Simulation summary

Compound  Space group  Case  Functional  Calculated band gap [eV]  experimental value
GaYZr₂ (010) surface  Cmcm, No. 63  10.3 Å thick film  HISS  0.0  -
BrMgSbTe₂  C2/m, No. 12  -  r²SCAN+rVV10  1.5  -
Rh₂ScZr (110) surface  Fm-3m, No. 225  6.8 Å thick film  HSEsol  0.0  -
BaIn₂PdPt  P4/nmm, No. 129  -  HSE06  0.0  -
BaTiNiAs2  -  (100) film, about 12 Å thick  PBEsol  0.0  -
CdGeSe₄Tl₂  I-42m, No. 121  -  sX-LDA  1.0  band gap = 1.71 eV (tetragonal)
AlMn₂Si  I4/mmm, No. 139  -  AM05  0.0  -
NiPt₂V  F222, No. 22  -  HSE06  0.0  -
Mn₆MoTi₅ (001) surface  Immm, No. 71  6.2 Å thick film  PBEsol  0.0  -
Hf₂PtSe₃Te₃  Cm, No. 8  -  HSE06+D3  0.7  -
AuCs₂O₄Pd (010) surface  Amm2, No. 38  7.8 Å thick film  HSE06  0.0  -
Ba₂CaS₃ (100) surface  Immm, No. 71  6.4 Å thick film  r2SCAN  1.6  -